Simulation summary

Task: estimate the DFT-HSE06 result for a substitutional Zr impurity at the Sc site in In5PdSc (P4/mmm) (sublattice concentration 1/4).
Answer: substitution energy 0.5 eV

Q: What does DFT-r2SCAN give for a neutral Ag-on-Te antisite defect in AgSc6Te2 (P-62m) (27-atom cell, μi = μi(pure element))?
A: The formation energy is 2.9 eV.